Task: estimate the DFT-r2SCAN result for a dilute As solute in Ir2Si [Pnma].
Answer: E_sol(As) 0.33 eV, dissolution energy of arsenic at saturation 1.16 eV and volume change per As solute atom 3.2 Å³

Q: What does DFT-r2SCAN give for an isolated As solute atom in monoclinic Zr₂Mo₂C₃ [#12]?
A: The E_sol(As) is 1.98 eV, the dissolution energy of arsenic at saturation is 3.03 eV and the volume change per As solute atom is 14.8 Å³.

Task: estimate the DFT-r2SCAN result for an isolated As solute atom in rhombohedral ordered Hf₀.₇₅Ti₀.₂₅N [#166].
Answer: E_sol(As) 1.91 eV, dissolution energy of arsenic at saturation 3.30 eV and volume change per As solute atom 15.6 Å³